Computed values

When monoclinic C₂H₅K₂NO₅S₂ (P2₁/c, No. 14) is calculated with r2SCAN+rVV10, the formation energy is -1.07 eV/atom.
We ran r2SCAN meta-GGA on MoNi12In3 (P4/mmm) and found that its magnetic moment is 0.07 μB/atom.
We ran r2SCAN+rVV10 on monoclinic TaFeSe₂ (P2₁/c, No. 14) and found that its formation energy is -0.55 eV/atom.
When TlHgUBr6 (P-31c) is calculated with r2SCAN+U, the electrons per atom (filled shells, Tl 6s) is 2.0, the band centre from the valence band top (filled shells, Tl 6s) is -4.24 eV, the electrons per atom (filled shells, Tl 6p) is 0.7, the electrons per atom (filled shells, Hg 5d) is 10, the band centre from the valence band top (filled shells, Hg 5d) is -4.29 eV and the electrons per atom (filled shells, U 6d) is 2.5.
When Pr2Ti3O8Cl2 (Pbcn) is calculated with HSE06 hybrid DFT (remark: 4f levels left out), the calculated least direct gap is 4.71 eV.
When C10H8Cl2MnN2 (Pban) is calculated with r2SCAN+rVV10 shifted to the HSE06 gap, the onset of direct absorption at 1 per μm is 3.09 eV, the calculated onset above band gap is 0.30 eV, the onset of direct absorption at 10 per μm is 5.05 eV, the direct absorption at 589 nm is 0.00 per μm and the efficiency of an ideal solar cell 0.5 μm thick by direct absorption is 1.7 %.
When triclinic NbBr₃F₆ (P-1, No. 2) is calculated with r2SCAN+rVV10 shifted to the HSE06 gap, the onset of direct absorption at 1 per μm is 3.28 eV, the calculated onset above band gap is 0.32 eV, the onset of direct absorption at 10 per μm is 3.86 eV, the direct absorption at 589 nm is 0.00 per μm and the efficiency of an ideal solar cell 0.5 μm thick by direct absorption is 2.3 %.
We ran r2SCAN+U on monoclinic LiCu₂BP₂O₁₀H₂ (C2/c, No. 15) and found that its mean Bader charge (Li) is 0.91 e, its mean Bader charge (Cu) is 1.32 e, its mean Bader charge (H) is 0.63 e, its mean Bader charge (B) is 2.45 e, its mean Bader charge (P) is 3.87 e and its mean Bader charge (O) is -1.50 e.
We ran r2SCAN meta-GGA on tetragonal Ga₄Au₃Ba (P4/mmm, No. 123) and found that its reflectance (450 nm) is 64 %, its reflectance (550 nm) is 71 %, its reflectance (633 nm) is 71 % and its reflectance (650 nm) is 71 %.
We ran r2SCAN+U on triclinic Fe₃TiV₂P₆O₂₄ (P1, No. 1) and found that its field gradient Vzz (Ti) is 0.71 ×10²¹ V/m², its field gradient's asymmetry (Ti) is 0.65, its quadrupole coupling size (Ti) is 4.21 MHz and its highest NQR line (Ti) is 0.862 MHz.
We ran r2SCAN+U+rVV10 shifted to the HSE06 gap on trigonal MoCl₃ (P-31c, No. 163) and found that its onset of direct absorption at 1 per μm is 3.69 eV, its calculated onset above band gap is 0.07 eV, its onset of direct absorption at 10 per μm is 3.82 eV, its direct absorption at 589 nm is 0.00 per μm and its efficiency of an ideal solar cell 0.5 μm thick by direct absorption is 0.6 %.
We ran r2SCAN shifted to the HSE06 gap on tetragonal Ta₃Sr₂KO₁₀ (P4/mmm, No. 123) and found that its refractive index at long wavelengths is 1.93, its electronic permittivity is 3.74, its refractive index at 589 nm is 1.97, its birefringence at long wavelengths is 0.053, its birefringence at 589 nm is 0.052 and its Abbe number is 35.
When YPt3B (P4mm) is calculated with r2SCAN meta-GGA, the width of hyperbolic range is 0.00 eV and the mean interband ε2 from 800 to 2500 nm is 28.
We ran r2SCAN meta-GGA on double perovskite UCaSr₂O₆ and found that its hole mass (along b) is 2.6 m_e, its hole mass (at 13° from [10−1]) is 2.9 m_e and its hole mass (at 22° from [101]) is 4.8 m_e.
When NbRhPdPt (I-4m2) is calculated with r2SCAN meta-GGA, the plasma frequency is 4.70 eV, the rms Fermi velocity is 4.16 ×10⁵ m/s, the resistivity times mean free path is 11.4 ×10⁻¹⁶ Ω m², the lowest plasma frequency is 4.64 eV, the highest plasma frequency is 4.81 eV and the resistivity times mean free path along best axis is 10.1 ×10⁻¹⁶ Ω m².
We ran r2SCAN+rVV10 on triclinic C₁₃H₁₆N₂O₆S (P1, No. 1) and found that its distance to the next valence band is 0.02 eV.
We ran r2SCAN+rVV10 on tetragonal Bi₄Y₅P (I4/m, No. 87) and found that its band centre from the Fermi level (filled shells, P 3p) is -2.71 eV.
We ran r2SCAN shifted to the HSE06 gap on monoclinic FePSe (P2₁/c, No. 14) and found that its refractive index at long wavelengths is 4.32, its electronic permittivity is 18.7, its refractive index at 589 nm is 4.75, its birefringence at long wavelengths is 0.132, its birefringence at 589 nm is 0.774 and its onset of direct absorption at 1 per μm is 1.21 eV.
We ran r2SCAN meta-GGA on hexagonal SnIrSc (P-62m, No. 189) (remark: metallic, and in good metals electrons carry most of the heat) and found that its bulk over shear modulus is 2.78, its longitudinal sound speed is 4.36 km/s, its transverse sound speed is 2.15 km/s, its mean sound speed is 2.41 km/s, its Debye temperature is 270 K and its minimum lattice thermal conductivity is 0.68 W/(m K).
When triclinic MgCuLi₂F₆ (P1, No. 1) is calculated with r2SCAN meta-GGA, the electron effective mass is 28.00 m_e.
When hexagonal CeI₂F (P6₃/mmc, No. 194) is calculated with r2SCAN+rVV10, the mean Bader charge (Ce) is 2.02 e, the mean Bader charge (I) is -0.60 e and the mean Bader charge (F) is -0.83 e.
We ran r2SCAN meta-GGA on tetragonal HfMg₄Sc (P4/mmm, No. 123) and found that its sizes of spin moments (with spin-orbit coupling, Hf) is 0.33 μB.
We ran HSE06 hybrid DFT on orthorhombic FeLiCsS₂ (Cmme, No. 67) and found that its calculated least direct gap is 2.14 eV.
We ran r2SCAN meta-GGA on tetragonal Al₂CuSc₃ (P4/mmm, No. 123) and found that its elastic constant (C11) is 131 GPa, its elastic constant (C12) is 51.0 GPa, its elastic constant (C13) is 74.5 GPa, its elastic constant (C33) is 108 GPa, its elastic constant (C44) is 80.3 GPa and its elastic constant (C66) is 74.5 GPa.